Compound & Symmetry & Method & Calculated band gap [eV] \\
\hline
NaLaAg₂(BO₃)₂ & P2₁/c & HSE06 & 3.52 \\